Computed values

crystal; symmetry; system; theory; remark; result
(100)-oriented Ag2LaSi2 surface; I4/mmm, #139; 8.5 Å slab; HSE06 hybrid DFT; -; computed band gap E_g 0.00 eV
SnPdTe4; P2/m, #10; neutral native Sn interstitial, pure-element reservoirs, 24-atom supercell; MS0; doubtful: it includes the strain energy of another functional's geometry; formation energy E_f 0.73 eV
NdRhSi3; I4mm; Ge substituting for Si (4-fold site), 16.7% Ge; LDA+U+SOC; -; "density of states within about 0.4 eV of the Fermi energy 0.319 states/eV per atom; net spin magnetization integrated over the cell 5.954 μ_B; maximum spin magnetic moment on a single atom 2.819 μ_B; largest orbital moment magnitude on any atom 3.138 μ_B"
Ga8PAs6Sb; Pm; neutral As vacancy (site 1 of 6), 32-atom cell, from the pure elements; DFT (PBEsol); -; formation energy E_f 2.60 eV
(010)-oriented ZrKSe2F surface; P21/m, #11; 3.8 Å slab; DFT (PBEsol); -; electron affinity χ 4.03 eV
CoRh2Ti; C2/m, #12; -; r2SCAN meta-GGA; doubtful; "isotropic shear modulus μ (Hill approximation) 95.98 GPa; E_Hill 251.1 GPa; elastic tensor component C11 298.3 GPa; elastic tensor component C12 157.7 GPa; elastic tensor component C13 185.9 GPa; elastic tensor component C33 310.2 GPa"
Y2CI2; R-3m; sheet, 1 layer; rVV10; -; electron affinity χ 4.69 eV
Ga3AlAs4; P21; Ge substituting for Ga (site 3 of 3), 1 in 12; MACE-MPA-0 (machine-learned potential); -; substitution energy E_sub 0.45 eV
(11-20)-oriented VTiN surface; P3m1, #156; 5.8 Å slab; EV93; -; "density of states within about 0.2 eV of the Fermi energy 0.732 states/eV per atom; spin polarization ratio near the Fermi energy -4.58 %; maximum spin magnetic moment on a single atom 0.820 μ_B"
Ni2MoSi3; R3m, #160; substitutional Ga on the Si site (site 2 of 3), substitution level 1/12; SevenNet-l3i5 (machine-learned potential); -; substitution energy E_sub 0.20 eV
VCo2Ga; Fm-3m; Ir substituting for Co, 25% Ir; SCAN; doubtful: the average over energy may be far from the value at the Fermi level itself, and can even change the other way; spin polarization ratio near the Fermi energy 79.58 %
AlLa5Mg4; P4/mmm, #123; -; OFR2; -; density of states within about 0.4 eV of the Fermi energy 1.000 states/eV per atom